Calculated properties

1. Li₂Ca₂P₆O₁₈·8H₂O (P-1, No. 2): r2SCAN shifted to the HSE06 gap refractive index at long wavelengths 1.53, electronic permittivity 2.33, refractive index at 589 nm 1.54, birefringence at long wavelengths 0.015, birefringence at 589 nm 0.015, Abbe number 84
2. Sr₂GeSi₂ (C2/m, No. 12): r²SCAN mean interband ε2 from 800 to 2500 nm 19
3. ScIrAs (P-62m): r²SCAN electrons per atom (filled shells, Sc 3d) 2.0, band centre from the Fermi level (filled shells, Sc 3d) -2.80 eV, electrons per atom (filled shells, Ir 5d) 8.0, band centre from the Fermi level (filled shells, Ir 5d) -3.43 eV, electrons per atom (filled shells, As 4s) 1.5, band centre from the Fermi level (filled shells, As 4s) -12.83 eV
4. TaAs2 (C2/m): r²SCAN elastic constant (C46) 17.3 GPa
5. AlGaNi₂Mg₄ (P-6m2, No. 187): r²SCAN electrons per atom (filled shells, Al 3p) 3.1, band centre from the Fermi level (filled shells, Al 3p) -2.63 eV
6. FeGd₃O₆ (Cmc2₁, No. 36): r2SCAN+U calculated least direct gap slope with log volume 1.57 eV, log moment slope with log volume 0.03, hydrostatic bulk modulus 142 GPa
7. Ni₅Co (C2/m, No. 12): r²SCAN magnetic moment 0.91 μB/atom
8. InMnSrCl₅ (C2/c, No. 15): HSE calculated least direct gap 4.61 eV
9. AuTl₂AsSe₄ (C2, No. 5): r2SCAN+rVV10 volume 28.5 Å³/atom
10. CaSe2 (I4/mcm): r²SCAN formation energy -1.49 eV/atom
11. MoRu₂Si (P4/mmm, No. 123): r²SCAN volume 13.4 Å³/atom
12. Rh₂Ni (P4/nmm, No. 129): r²SCAN formation energy 0.03 eV/atom